DFT results

Within HISS, N on O's site in amorphous In-Ga-Zn oxide (In:Ga:Zn = 2:1:2) (at an O site originally bonded to Ga at 1.94 Å, Zn at 1.98 Å, Zn at 1.99 Å, In at 2.22 Å) (remark: a learned potential made the glass; not checked against measurements, and a related check on crystals missed; a single hole may be bound too weakly; one site in one model; includes a lasting rearrangement of the glass) is found to have an effective correlation energy U of -0.29 eV.
Within TASK, a missing silicon atom near the interface of pseudomorphic Si0.75Ge0.25 on Si(001) (0.7 Å deep on the Si side of interface 1, 4 Si bonds at the site) (remark: one site in one model; a nearby site is lower; a lower state of another sort isn't counted; the same calculation in HSE06 missed its lab check) is found to have an effective correlation energy U (charge +1) of 0.08 eV, an effective correlation energy U (charge 0) of 0.61 eV and an effective correlation energy U (charge -1) of -0.02 eV.
a +2 charged peroxide defect (self-trapped holes) in melt-quenched amorphous InGaZnO4 (3 K/ps) (within a few Å of an O site at the valence band maximum, originally coordinated to one Ga (1.82 Å) and three Zn (1.98, 2.02, 2.11 Å)) was studied in DD-PBE0 (remark: a learned potential made the glass; not checked against measurements, and a related check on crystals missed; a single hole may be bound too weakly; one site in one model), where its effective correlation energy U equals -0.67 eV.
interstitial O near the interface of SiO2 on Si3N4 (1.9 Å into the amorphous SiO2 from interface 1, bonded to 2 Si at charge +2, bonded to 2 Si at charge -2) was studied in r2SCAN (remark: one site in one model; includes a wider rearrangement of the stack; the defect moves or rebonds away from this site; the same calculation in HSE06 missed its lab check), where its effective correlation energy U (charge -1) equals -2.08 eV.
Within HSE06, a peroxo species hosting self-trapped holes (charge state +2) in amorphous In-Ga-Zn-O (cation composition 2:1:1) (on atoms up to a few Å from a valence-band-edge O atom initially bound to Ga at 1.84 Å and to Zn at 1.87 and 1.89 Å) (remark: a learned potential made the glass; not checked against measurements, and a related check on crystals missed; a single hole may be bound too weakly; one site in one model) is found to have an effective correlation energy U of -0.35 eV.
Within HSE06 (relaxed in HSE06), N on O's site in amorphous Ga-Zn oxide (Ga:Zn = 1:2) (at an O site originally bonded to Ga at 1.83 Å, Ga at 1.85 Å, Zn at 1.99 Å) (remark: a learned potential made the glass; not checked against measurements, and a related check on crystals missed; one site in one model) is found to have an effective correlation energy U of 0.08 eV.
Within HSE06, near-interfacial nitrogen vacancy in the SiO2/GaN(1-100) system (d = 3.4 Å from interface 2 into GaN, NN: 4 Ga) (remark: one site in one model; this method missed its lab check) is found to have an effective correlation energy U (charge +2) of -0.13 eV, an effective correlation energy U (charge +1) of 2.45 eV and an effective correlation energy U (charge 0) of 0.13 eV.
near-interfacial nitrogen vacancy in the Si4O5N2/Si(001) system (site in the amorphous Si4O5N2 film, 0.1 Å off interface 2, CN = 3 (Si)) was studied in r2SCAN (remark: one site in one model; the defect moves or rebonds away from this site; includes a wider rearrangement of the stack; the same calculation in HSE06 missed its lab check), where its effective correlation energy U (charge 0) equals -0.28 eV.
Within HSE06 (relaxed in HSE06), substitutional N on the O site in amorphous In-Ga-O (In:Ga = 1:1) (original O-site coordination: 1 Ga + 3 In at 2.02, 2.09, 2.17 and 2.33 Å, respectively) (remark: a learned potential made the glass; not checked against measurements, and a related check on crystals missed; one site in one model) is found to have an effective correlation energy U of -0.54 eV.
Within HISS, a near-interface Si_C defect in SiO2/4H-SiC(11-20) (4-fold Si-coordinated site in 4H-SiC, 6.8 Å away from interface 2) (remark: one site in one model; the same calculation in HSE06 missed its lab check) is found to have an effective correlation energy U (charge +1) of 0.49 eV.
Within HSE06, N on O's site in amorphous In-Ga oxide (In:Ga = 1:5) (at an O site originally bonded to Ga at 1.85 Å, Ga at 1.90 Å, Ga at 1.91 Å) (remark: a learned potential made the glass; not checked against measurements, and a related check on crystals missed; a single hole may be bound too weakly; one site in one model) is found to have an effective correlation energy U of -0.54 eV.
interstitial H near the interface of Si3N4 with GaN of either polarity (5.4 Å into the GaN from interface 2, the N face, (000-1), of GaN against Si3N4, bonded to 1 Ga + 1 N at charge +1, bonded to 3 Ga at charge -1) was studied in HISS (remark: one site in one model; the H stays a proton, with its electrons on the stack's own atoms; the same calculation in HSE06 missed its lab check), where its effective correlation energy U (charge 0) equals -1.71 eV.
Within r2SCAN, a-In-Zn-O (In:Zn = 1:3) containing an O_i defect (at a site where it rests at charge 0 as a peroxide ion, with O bonded to Zn at 1.98 Å, In at 2.13 Å, and O bonded to Zn at 1.95 Å, Zn at 2.16 Å, Zn at 2.19 Å) (remark: a learned potential made the glass; not checked against measurements, and a related check on crystals missed; a single hole may be bound too weakly; one site in one model) is found to have an effective correlation energy U of 0.25 eV.
interstitial-type H defect near the interface of an orthorhombic Hf0.5Zr0.5O2(100) layer on non-crystalline SiO2 (2.7 Å deep in the amorphous SiO2 measured from interface #2, number of bonds: 1 to O for charge +1 e, 1 to Si and 1 to Zr for charge -1 e) was studied in TASK (remark: one site in one model; its depth differs with its charge; the same calculation in HSE06 missed its lab check), where its effective correlation energy U (charge 0) equals -4.08 eV.
Within r2SCAN, missing O atom near the interface of amorphous Al2O3 with amorphous InGa3Zn2O8 (layer: amorphous InGa3Zn2O8, distance from interface 1: 2.4 Å, bonded atoms: 2 Ga + 2 Zn) (remark: one site in one model; includes a wider rearrangement of the stack; not converged with the cell's size; a lower structure may be missing; the same calculation in HSE06 missed its lab check) is found to have an effective correlation energy U (charge +1) of -0.52 eV.
Within HISS, an oxygen vacancy (V_O) in the vicinity of the β-Ga2O3(-201)/amorphous Al2O3 interface (site in the amorphous Al2O3 film, 5.4 Å off interface 2, CN = 3 (Al)) (remark: one site in one model; not converged with the cell's size; a lower structure may be missing; the same calculation in HSE06 missed its lab check) is found to have an effective correlation energy U (charge +1) of -0.86 eV.
an interstitial O2 molecule in a-InGaZnO of composition In:Ga:Zn = 1:4:1 (at a void-edge site hosting molecular O2 (S = 1) at q = 0, one O coordinated to In at 2.62 Å and the other to no metal) was studied in HISS (remark: a learned potential made the glass; not checked against measurements, and a related check on crystals missed; one site in one model; includes a lasting rearrangement of the glass), where its effective correlation energy U equals 0.74 eV.
Within HISS, an H interstitial near the Al2O3/Al0.25Ga0.75N(0001) interface (a-Al2O3 on Ga-face Al0.25Ga0.75N(0001), interface 1, 3.8 Å into the a-Al2O3, 1 O neighbours for q = +1, 2 Al for q = -1) (remark: one site in one model; its depth differs with its charge; the same calculation in HSE06 missed its lab check) is found to have an effective correlation energy U (charge 0) of -3.52 eV.
an O vacancy near the interface of GeO2 on Ge(001) (2.5 Å into the amorphous GeO2 from interface 2, at a site bonded to 2 Ge) was studied in HSE06 (remark: one site in one model; not converged with the cell's size; this method missed its lab check), where its effective correlation energy U (charge +1) equals 0.19 eV and its effective correlation energy U (charge 0) equals 1.86 eV.
V_O near the interface of m-HfO2 (001) over amorphous SiO2 (m-HfO2, 2.5 Å from interface 1, 4×Hf coordination) was studied in r2SCAN (remark: one site in one model; the same calculation in HSE06 missed its lab check), where its effective correlation energy U (charge +1) equals -0.06 eV, its effective correlation energy U (charge 0) equals 1.51 eV and its effective correlation energy U (charge -1) equals 0.43 eV.
A Si dangling bond (backed by three Si, a centre of the Pb family) near the interface of SiO2 layer on Si(111) (model no. 2) (in the silicon, 1.1 Å away from interface 2) was studied in r2SCAN (remark: one site in one model; the same calculation in HSE06 failed its lab check), where its effective correlation energy U (charge 0) equals 0.86 eV.
Within TASK, an N vacancy near the heterointerface of Al0.25Ga0.75N grown pseudomorphically on GaN(0001) (3.5 Å deep in Al0.25Ga0.75N, from interface 1 (Ga-polar (0001) GaN against Al0.25Ga0.75N), coordinated by 1 Al and 3 Ga) (remark: one site in one model; the same calculation in HSE06 missed its lab check) is found to have an effective correlation energy U (charge +2) of -0.33 eV, an effective correlation energy U (charge +1) of 2.86 eV and an effective correlation energy U (charge 0) of 0.16 eV.
Within HSE06, N_O in amorphous In-Ga-Zn-O (In:Ga:Zn = 4:2:3) (site: O, original bonds: O–In 2.07 Å, O–In 2.10 Å, O–In 2.17 Å) (remark: a learned potential made the glass; not checked against measurements, and a related check on crystals missed; a single hole may be bound too weakly; one site in one model) is found to have an effective correlation energy U of 0.30 eV.
Within HSE06 (relaxed in HSE06), N_O in amorphous In-Ga-Zn-O (In:Ga:Zn = 3:2:1) (at an O site with original bond lengths of 1.85 and 1.88 Å (Ga–O) and 2.20 Å (In–O)) (remark: a learned potential made the glass; not checked against measurements, and a related check on crystals missed; one site in one model) is found to have an effective correlation energy U of 0.43 eV.
interstitial-type H defect near the boundary of non-crystalline ZrO2 on non-crystalline Al2O3 (on the a-ZrO2 side, 5.8 Å from interface 2, bonds: 1 O at charge +1, 2 Zr at charge -1) was studied in HSE06 (remark: one site in one model; the H stays a proton, with its electrons on the stack's own atoms; this method missed its lab check), where its effective correlation energy U (charge 0) equals -1.20 eV.
an interstitial O2 molecule in a-InGaZnO of composition In:Ga:Zn = 5:1:6 (average over sites adjacent to voids) was studied in HISS (remark: a learned potential made the glass; not checked against measurements, and a related check on crystals missed), where its effective correlation energy U equals 0.50 eV.
an H interstitial near the Al2O3/GaN(0001) interface (a-Al2O3 on Ga-face GaN(0001), interface 1, 5.1 Å into the a-Al2O3, 1 O neighbours for q = +1, 1 Al for q = -1) was studied in TASK (remark: one site in one model; includes a wider rearrangement of the stack; the H stays a proton, with its electrons on the stack's own atoms; the same calculation in HSE06 missed its lab check), where its effective correlation energy U (charge 0) equals -4.07 eV.
N_O in amorphous In-Ga-Zn-O (In:Ga:Zn = 2:3:1) (at an O site originally bonded to Ga at 1.86 Å, In at 2.05 Å, Ga at 2.23 Å) was studied in HSE06 (relaxed in HSE06) (remark: a learned potential made the glass; not checked against measurements, and a related check on crystals missed; one site in one model; may include the glass's own relaxation), where its effective correlation energy U equals -0.54 eV.
Within r2SCAN, substitutional N on the O site in amorphous In-Ga-O (In:Ga = 3:1) (O site, d(O–In) = 2.15, 2.16, 2.17, 2.21 Å in the pristine structure) (remark: a learned potential made the glass; not checked against measurements, and a related check on crystals missed; a single hole may be bound too weakly; one site in one model; includes a lasting rearrangement of the glass) is found to have an effective correlation energy U of 0.16 eV.
substitutional N on the O site in amorphous In-Ga-O (In:Ga = 1:2) (at an O site with original bond lengths of 1.81 and 1.86 Å (Ga–O) and 2.06 Å (In–O)) was studied in HSE06 (remark: a learned potential made the glass; not checked against measurements, and a related check on crystals missed; a single hole may be bound too weakly; one site in one model), where its effective correlation energy U equals 0.51 eV.
N on O's site in amorphous In-Zn oxide (In:Zn = 5:1) (at an O site originally bonded to Zn at 2.07 Å, In at 2.16 Å, In at 2.19 Å, In at 2.33 Å) was studied in r2SCAN (remark: a learned potential made the glass; not checked against measurements, and a related check on crystals missed; a single hole may be bound too weakly; one site in one model; includes a lasting rearrangement of the glass), where its effective correlation energy U equals -0.52 eV.
an O-O dimer formed by self-trapped holes (peroxide, defect charge +2) in a-In2O3 (located within a few Å of an O atom contributing to the VBM, whose bonds to In were originally 2.09, 2.15 and 2.25 Å long) was studied in HSE06 (relaxed in HSE06) (remark: a learned potential made the glass; not checked against measurements, and a related check on crystals missed; one site in one model; includes a lasting rearrangement of the glass), where its effective correlation energy U equals -0.61 eV.